| Formula | Symmetry | Functional | Result |
|---|---|---|---|
| La₄AgIn₁₂ | Im3̄m, cubic | DFT-r2SCAN | closest Ag–In contact distance 2.84 Å; first-neighbor distance r(In–In) 3.13 Å; closest La–In contact distance 3.41 Å |
| YAlSe₃ | Pm, monoclinic | r²SCAN+rVV10 | closest Al–Se contact distance 2.32 Å; closest Y–Se contact distance 2.79 Å |
| Mg₆Ag₁₀Ga | P3̄1m, trigonal | DFT-r2SCAN | closest Mg–Ag contact distance 2.74 Å; first-neighbor distance r(Ag–Ag) 2.82 Å; closest Mg–Ga contact distance 2.98 Å |
| CaPd₁₂B₄ | Im3̄, cubic | DFT-r2SCAN | closest Pd–B contact distance 2.11 Å; closest Ca–Pd contact distance 2.90 Å |
| Ca₂Ni₄AlSi₃ | P4̄m2, tetragonal | DFT-r2SCAN | closest Ni–Si contact distance 2.31 Å; closest Ni–Al contact distance 2.39 Å; closest Ca–Ni contact distance 3.03 Å |
| Bi4V2O11 | P1 | DFT-r2SCAN | closest V–O contact distance 1.65 Å; closest Bi–O contact distance 2.09 Å |
| C₄H₂₀MnN₂O₁₀S₂ | P1̄, triclinic | r²SCAN+U+rVV10 | closest H–O contact distance 0.98 Å; closest N–H contact distance 1.05 Å; closest H–C contact distance 1.09 Å; closest O–S contact distance 1.54 Å; closest Mn–O contact distance 2.17 Å |
| PdTeS | C2/m, monoclinic | DFT-r2SCAN | first-neighbor distance r(S–S) 2.07 Å; closest Pd–S contact distance 2.44 Å; closest Pd–Te contact distance 2.64 Å |
| LiCe₂CuO₂Se₂ | P4̄m2, tetragonal | DFT-r2SCAN | closest Ce–O contact distance 2.35 Å; closest Cu–Se contact distance 2.50 Å; closest Li–Se contact distance 2.50 Å |
| MnSbSe2 | P21/m | r²SCAN+rVV10 | closest Mn–Se contact distance 2.47 Å; closest Sb–Se contact distance 2.65 Å |
| Hf₃RuGa₃ | Cmcm, orthorhombic | DFT-r2SCAN | first-neighbor distance r(Ga–Ga) 2.46 Å; closest Ru–Ga contact distance 2.50 Å; closest Hf–Ga contact distance 2.70 Å |
| Na₄Ce₃NdS₈ | R3̄m, rhombohedral | DFT-r2SCAN | closest Nd–S contact distance 2.85 Å; closest Ce–S contact distance 2.86 Å; closest Na–S contact distance 2.97 Å |
| Pd₈Bi₂Te | C2/m, monoclinic | DFT-r2SCAN | closest Pd–Te contact distance 2.66 Å; closest Pd–Bi contact distance 2.73 Å |
| La₂Ni₁₆In | R3m, rhombohedral | DFT-r2SCAN | first-neighbor distance r(Ni–Ni) 2.38 Å; closest Ni–In contact distance 2.45 Å; closest La–Ni contact distance 2.82 Å |
| HfZrCO | R3m, rhombohedral | DFT-r2SCAN | closest Hf–C contact distance 2.22 Å; closest Zr–C contact distance 2.28 Å; closest Hf–O contact distance 2.36 Å |
| BaBiBSe4 | P21/m | r²SCAN+rVV10 | closest B–Se contact distance 2.05 Å; closest Bi–Se contact distance 2.82 Å; closest Ba–Se contact distance 3.25 Å |
| Cs₈HI₄Br₃ | R3̄m, rhombohedral | r²SCAN+rVV10 | closest Cs–H contact distance 3.47 Å; closest Cs–Br contact distance 3.60 Å; closest Cs–I contact distance 3.78 Å |
| SrGeIrO₆ | P3̄1c, trigonal | DFT-r2SCAN | closest Ge–O contact distance 1.90 Å; closest Ir–O contact distance 1.93 Å; closest Sr–O contact distance 2.52 Å |
| CaPtIn₃ | I4mm, tetragonal | DFT-r2SCAN | closest Pt–In contact distance 2.62 Å; closest Ca–Pt contact distance 3.31 Å |
| VMo₂B₂ | P4/mbm, tetragonal | DFT-r2SCAN | first-neighbor distance r(B–B) 1.87 Å; closest Mo–B contact distance 2.34 Å; closest V–B contact distance 2.37 Å |
| Np₄PuS₅ | I4/m, tetragonal | DFT-r2SCAN | closest Np–S contact distance 2.82 Å; closest Pu–S contact distance 2.83 Å |
| Ag₃ScCl₆ | R3̄, rhombohedral | DFT-r2SCAN | closest Sc–Cl contact distance 2.50 Å; closest Ag–Cl contact distance 2.62 Å |
| LaMg₃Ni₈ | R3m, rhombohedral | DFT-r2SCAN | first-neighbor distance r(Ni–Ni) 2.39 Å; closest Mg–Ni contact distance 2.71 Å; closest La–Ni contact distance 2.86 Å |
| KGa₃I₈ | C2/m, monoclinic | r²SCAN+rVV10 | closest Ga–I contact distance 2.54 Å; closest K–I contact distance 3.56 Å |
| PmCu₃S₃ | R3̄, rhombohedral | DFT-r2SCAN | closest Cu–S contact distance 2.32 Å; closest Pm–S contact distance 2.82 Å |
| C₁₂H₂₄INaO₆ | R3̄, rhombohedral | r²SCAN+rVV10 | closest H–C contact distance 1.09 Å; closest C–O contact distance 1.43 Å; closest Na–O contact distance 2.32 Å; closest H–I contact distance 3.33 Å |
| Sc₄In₃Al | P4/mmm, tetragonal | DFT-r2SCAN | closest Sc–Al contact distance 2.99 Å; closest Sc–In contact distance 3.13 Å |
| CaLaAsTe | R3m | r²SCAN+rVV10 | closest La–As contact distance 3.00 Å; closest Ca–As contact distance 3.05 Å; closest Ca–Te contact distance 3.20 Å |
| Cu₅MnF₁₂ | C2/m, monoclinic | r²SCAN+U | closest Cu–F contact distance 1.89 Å; closest Mn–F contact distance 2.01 Å |
| BaPd₂In₅ | Immm, orthorhombic | DFT-r2SCAN | closest Pd–In contact distance 2.61 Å; closest Ba–Pd contact distance 3.65 Å |
| SrCa₃Co | P2₁/m, monoclinic | DFT-r2SCAN | first-neighbor distance r(Co–Co) 2.28 Å; closest Ca–Co contact distance 2.87 Å; closest Sr–Ca contact distance 3.95 Å |
| MgTi₄S₈ | R3̄m, rhombohedral | DFT-r2SCAN | closest Ti–S contact distance 2.42 Å; closest Mg–S contact distance 2.57 Å |